According to HISS, O vacancy with added N near the amorphous Al$_2$O$_3$/amorphous InGaZnO$_4$ interface (0.6 Å into the amorphous Al2O3 from interface 1) (remark: one site in one model; a lower structure may be missing; includes a wider rearrangement of the stack; not checked against measurements) has a detachment energy of nitrogen as a free atom, with the charge state staying at +2 of 1.11 eV, an energy released on binding a free N atom, with the Fermi level at the valence-band maximum of amorphous InGaZnO$_4$ of 2.94 eV and a binding energy of N relative to a free N atom (positive if bound), Fermi level at midgap of amorphous InGaZnO$_4$ of 1.17 eV. According to HSE06, O vacancy with added N near the amorphous Al$_2$O$_3$/amorphous InGaZn$_4$O$_7$ interface (2.2 Å into the amorphous InGaZn4O7 from interface 1) (remark: one site in one model; not checked against measurements) has a detachment energy of nitrogen as a free atom, with the charge state staying at +1 of 3.17 eV, a detachment energy of nitrogen as a free atom, with the charge state staying at 0 of 4.13 eV and a N binding energy with E$_F$ at the conduction band edge of a-InGaZn$_4$O$_7$ (free-atom reference, positive = bound) of 4.85 eV. At the HISS level, O vacancy with added N near the amorphous SiO$_2$/amorphous InGaZnO$_4$ interface (6.4 Å into the amorphous InGaZnO4 from interface 1) (remark: one site in one model; includes a wider rearrangement of the stack; not checked against measurements) shows a detachment energy of nitrogen as a free atom, with the charge state staying at +1 of 3.78 eV. At the r2SCAN level, an O vacancy with added N near the interface of monoclinic HfO2(001) on amorphous SiO2 (0.2 Å into the monoclinic HfO2 from interface 1) (remark: one site in one model; the defect moves or rebonds away from this site; not checked against measurements) shows a binding energy (positive if bound) relative to a free N atom (Fermi level at mid-gap of monoclinic HfO2) of 4.26 eV. According to HISS, O vacancy with added N near the amorphous HfO$_2$/amorphous InGa$_3$Zn$_2$O$_8$ interface (2.5 Å into the amorphous InGa3Zn2O8 from interface 1) (remark: one site in one model; includes a wider rearrangement of the stack; not checked against measurements) has a detachment energy of nitrogen as a free atom, with the charge state staying at +1 of 3.83 eV, a detachment energy of nitrogen as a free atom, with the charge state staying at 0 of 4.04 eV and a N binding energy with E$_F$ at the conduction band edge of a-InGa$_3$Zn$_2$O$_8$ (free-atom reference, positive = bound) of 4.36 eV. According to r2SCAN, an O vacancy with added N near the interface of amorphous Al2O3 on amorphous In3GaZn2O8 (0.4 Å into the amorphous In3GaZn2O8 from interface 1) (remark: one site in one model; not checked against measurements) has a detachment energy of nitrogen as a free atom, with the charge state staying at +1 of 3.03 eV and a detachment energy of nitrogen as a free atom, with the charge state staying at 0 of 3.93 eV. According to HISS, an O vacancy with added N near the interface of orthorhombic Hf0.5Zr0.5O2(100) on amorphous SiO2 (0.7 Å into the orthorhombic Hf0.5Zr0.5O2 from interface 1) (remark: one site in one model; includes a wider rearrangement of the stack; not checked against measurements) has a detachment energy of nitrogen as a free atom, with the charge state staying at +2 of 1.81 eV, a detachment energy of nitrogen as a free atom, with the charge state staying at +1 of 3.85 eV and a binding energy (positive if bound) relative to a free N atom (Fermi level at mid-gap of orthorhombic Hf0.5Zr0.5O2) of 2.03 eV. According to HSE06, O vacancy with added N near the amorphous HfO$_2$/amorphous In$_2$O$_3$ interface (5.4 Å into the amorphous HfO2 from interface 1) (remark: one site in one model; a nearby site is lower; a lower state of another sort isn't counted; a lower structure may be missing; the defect moves or rebonds away from this site; an unsure charge correction; not checked against measurements) has an energy released on binding a free N atom, with the Fermi level at the valence-band maximum of amorphous In$_2$O$_3$ of 6.30 eV and a binding energy of N relative to a free N atom (positive if bound), Fermi level at midgap of amorphous In$_2$O$_3$ of 4.27 eV. At the r2SCAN level, O vacancy with added N near the amorphous HfO$_2$/amorphous In$_3$GaZn$_2$O$_8$ interface (0.0 Å into the amorphous HfO2 from interface 2) (remark: one site in one model; includes a wider rearrangement of the stack; a lower structure may be missing; not checked against measurements) shows a detachment energy of nitrogen as a free atom, with the charge state staying at +2 of 2.29 eV, an energy released on binding a free N atom, with the Fermi level at the valence-band maximum of amorphous In$_3$GaZn$_2$O$_8$ of 3.00 eV, a binding energy of N relative to a free N atom (positive if bound), Fermi level at midgap of amorphous In$_3$GaZn$_2$O$_8$ of 2.29 eV and a N binding energy with E$_F$ at the conduction band edge of a-In$_3$GaZn$_2$O$_8$ (free-atom reference, positive = bound) of 2.50 eV. According to r2SCAN, an O vacancy with added N near the interface of SiO2 on Si3N4 (0.2 Å into the amorphous Si3N4 from interface 1) (remark: one site in one model; not checked against measurements) has a detachment energy of nitrogen as a free atom, with the charge state staying at 0 of 5.34 eV, an energy released on binding a free N atom, with the Fermi level at the valence-band maximum of amorphous Si$_3$N$_4$ of 5.34 eV and a binding energy of N relative to a free N atom (positive if bound), Fermi level at midgap of amorphous Si$_3$N$_4$ of 6.36 eV. According to HISS, an O vacancy with added N near the interface of amorphous Al2O3 on amorphous InGa3Zn2O8 (0.8 Å into the amorphous InGa3Zn2O8 from interface 2) (remark: one site in one model; a lower structure may be missing; not checked against measurements) has a N binding energy with E$_F$ at the conduction band edge of a-InGa$_3$Zn$_2$O$_8$ (free-atom reference, positive = bound) of 4.66 eV. According to r2SCAN, a complex of one oxygen vacancy and one added nitrogen atom near the boundary between an amorphous Al$_2$O$_3$ film and bixbyite-phase In$_2$O$_3$(001) (5.2 Å into the amorphous Al2O3 from interface 1) (remark: one site in one model; a nearby site is lower; a lower state of another sort isn't counted; a lower structure may be missing; the passivant doesn't stay bonded at the defect; includes a wider rearrangement of the stack; not checked against measurements) has a binding energy relative to an isolated N atom (positive when bound) with the Fermi level at the valence band maximum of bixbyite In$_2$O$_3$ of 7.58 eV.